hafnium niobium carbide (Hf$_{2}$NbC$_{2}$) (R$\bar{3}$m, No. 166) / PBEsol+DMFT / maximum dynamically screened moment of a d shell in the paramagnetic state: 0.068 Bohr magnetons / max. instantaneous d moment: 1.659 Bohr magnetons / effective mass enhancement: 1.017
Si$_{5}$C (P$\bar{6}$m2, No. 187) / HSE06 / V/N: 16.6 Å3/atom